DFT results

r2SCAN run on BaPdPtIn2 (112) surface (No. 129) finished: surface energy = 0.75 J/m²
r2SCAN run on rhombohedral molybdenum diboride (10-11) surface finished: surface energy = 2.86 J/m²
r2SCAN run on La3AcSi4O13 (010) surface (No. 2) finished: surface energy = 0.78 J/m²
r2SCAN run on Li3Ti7Ir7Cu3Ga3Sb4 (11-23) surface (No. 146) (remark: may be polar) finished: surface energy = 1.74 J/m²
r2SCAN run on YbPtCu4 (F-43m), (331) surface finished: surface energy = 1.58 J/m²
r2SCAN run on Ba5In2Hf2O11F2 (001) surface (No. 139) finished: surface energy = 0.34 J/m²
r2SCAN run on SrAl2ThO6 (Cmcm), (201) surface (remark: may be polar) finished: surface energy = 1.85 J/m²
r2SCAN run on Ta7WSi16 (010) surface (No. 22) finished: surface energy = 2.32 J/m²
r2SCAN+rVV10 run on BaBi2Te4 (Pnma), (100) surface finished: surface energy = 0.38 J/m²
r2SCAN run on Zn24Cr7UN32 (010) surface (No. 8), NM calculation finished: surface energy = 2.16 J/m²
r2SCAN+rVV10 run on KNbTe2 (10-10) surface (No. 157) finished: surface energy = 0.39 J/m²
r2SCAN+rVV10 run on Ru2VIn (Fm-3m), (110) surface finished: surface energy = 2.41 J/m²
r2SCAN run on AcRhSi3 (101) surface (No. 12) finished: surface energy = 1.20 J/m²
r2SCAN+U run on Ca7Mg2N6 (20-1) surface (No. 12) finished: surface energy = 0.71 J/m²
r2SCAN run on HfSb2O5 (111) surface (No. 60) finished: surface energy = 0.38 J/m²
r2SCAN+rVV10 run on CsBiTe2 (21-30) surface (No. 194) finished: surface energy = 0.36 J/m²
r2SCAN run on MgPd2Ga (Fm-3m), (221) surface finished: surface energy = 1.26 J/m²
r2SCAN run on L12 NbRu3 (211) surface finished: surface energy = 2.81 J/m²
r2SCAN run on Al2ZrSn4O13 (100) surface (No. 10) finished: surface energy = 1.39 J/m²
r2SCAN+rVV10 run on NbS (niobium monosulfide) (No. 129), (111)-oriented surface finished: surface energy = 0.78 J/m²
r2SCAN+rVV10 run on LiLa3SnTe3 (20-1) surface (No. 9) finished: surface energy = 0.71 J/m²
r2SCAN run on PrPa2O6 (P-3m1), (0001) surface finished: surface energy = 1.07 J/m²
r2SCAN run on Ti2TaB4 (Imm2), (001) surface finished: surface energy = 3.28 J/m²
r2SCAN run on AlCrO3 (R-3), (01-12) surface finished: surface energy = 1.75 J/m²